Simulation summary

[r²SCAN] gadolinium niobium oxide Gd2Nb2O7 (#227) (remark: the magnetic order is undecided): net moment = 0.0 μB per atom
[the RPA on the volume (on r2SCAN's orbitals)] intermetallic U2ZnGa3 (#194): volume by the RPA = 17.92 Å³ per atom
[r2SCAN+rVV10] SnSi2O5 (#14): density = 3.47 g/cm³, energy above competing phases = 48 meV/atom, cohesive energy = 6.03 eV/atom
[r²SCAN] intermetallic Co4Ni (#194): net moment = 1.6 μB per atom
[r²SCAN] Sc3TiO2N2 (#123), NSP calculation: bulk modulus = 219 GPa
[r²SCAN] scandium niobium oxide Sc3NbO (#221): largest atomic moment = 0.60 μB, magnetisation = 0.14 T, size of the spin polarisation at Fermi level = 45 %, lead of parallel spins over the best other order = 25 meV per magnetic atom
[r2SCAN+rVV10] NbSe (P21/m), no spin: density = 6.77 g/cm³, cohesive energy = 5.62 eV/atom, states at Fermi level = 0.459 per eV per atom
[r²SCAN] silver diphosphide (AgP2) (#14): net moment = 0.0 μB per atom
[r2SCAN+rVV10] intermetallic LiBeBi(0001) slab (#186): surface energy = 0.6 J/m²
[HSE] Mg2(BO3)(OH) (Pnma): calculated least direct gap = 6.85 eV
[r²SCAN] ZrGe7 (Imma): density = 5.62 g/cm³, energy above competing phases = 155 meV/atom, cohesive energy = 4.19 eV/atom, states at Fermi level = 0.31 per eV per atom
[r2SCAN+rVV10] ZnSeF6 (#186): volume = 13 Å³ per atom
[GGA-PBEsol] intermetallic Re3Co(3 1 0) slab (#223), NSP calculation: work function = 4.8 eV
[r2SCAN+rVV10] Al(C2N3)(CN2) (#63): net moment = 0.0 μB per atom
[r²SCAN] cerium manganese iron boride CeMnFeB6 (#44), (1 1 0) surface: surface energy = 2.3 J/m²
[r²SCAN] Mn3GeB(1 0 0) slab (#221): surface energy = 1.2 J/m²
[HSE] Rb2AgO(NO3) (#4): calculated least direct gap = 2.22 eV
[r²SCAN] intermetallic ScNi2Pd4(0 1 0) slab (#65): surface energy = 1.9 J/m²
[r²SCAN] magnesium iron hydride Mg5Fe3H20 (#119): volume = 7 Å³ per atom
[DD-RSH-CAM] potassium cyanide (KCN) (#123): calculated band gap = 5.8 eV
[r²SCAN] iron beryllium aluminum silicide Fe9Be9AlSi8 (#107): volume = 10 Å³ per atom
[diffusion Monte Carlo on cohesion (with LDA's fixed nodes, against r2SCAN+rVV10)] (ClO2F)(ClO3F) (#19): correction by diffusion Monte Carlo to the cohesive energy = -0.33 eV per atom
[RPBE against the same mixture relaxed again] yttrium bismuth selenide Y2BiSe (#194), compare: mixture: energy in RPBE above the mixture of its competing phases = 25 meV per atom
[r²SCAN] yttrium copper oxide YCu3O6 (#157): net moment = 0.0 μB per atom
[r²SCAN] Li2RuTaO6 (Pc): energy of formation = -2.2 eV per atom
[r²SCAN] intermetallic TmPt5 (#216): volume = 17 Å³ per atom
[r2SCAN+U] strontium manganese gallium oxide SrMnGa2O6 (#62): density = 4.89 g/cm³, energy above competing phases = 60 meV/atom
[r2SCAN with spin-orbit coupling in second variation] manganese lead arsenide Mn2PbAs2 (#139): orbital moment of the most magnetic atom in r2SCAN = 0.024 μB
[r2SCAN+rVV10] Sc2Ge2TeF13 (#14): shear modulus = 35 GPa, Young's modulus = 87 GPa
[r2SCAN+rVV10] copper cobalt selenide CuCo2Se3 (#10): volume = 16 Å³ per atom
[r²SCAN] sodium molybdenum nitride Na3MoN3 (#36): calculated band gap = 1.8 eV
[r²SCAN] yttrium carbide Y9C (#194) (remark: the magnetic order is undecided): largest atomic moment = 0.39 μB, magnetisation = 0.00 T, size of the spin polarisation at Fermi level = 0.00 %, lead of parallel spins over the best other order = -3 meV per magnetic atom